DFT results

According to GGA-PBEsol, In4As2PSb (I-4) (remark: doubtful) has a G_Hill of 24.03 GPa, a Young's modulus (Voigt–Reuss–Hill average) of 62.79 GPa, a polycrystalline Poisson's ratio ν (Hill average) of 0.306, a Vickers hardness HV from an empirical formula of 3.629 GPa, an isotropic aggregate VP of 3.973 km s⁻¹ and an aggregate shear-wave velocity VS of 2.099 km s⁻¹. According to PBE+D3(BJ), TiS3 (P21/m) has a G_Hill of 28.26 GPa, a Young's modulus (Voigt–Reuss–Hill average) of 70.51 GPa and a polycrystalline Poisson's ratio ν (Hill average) of 0.248.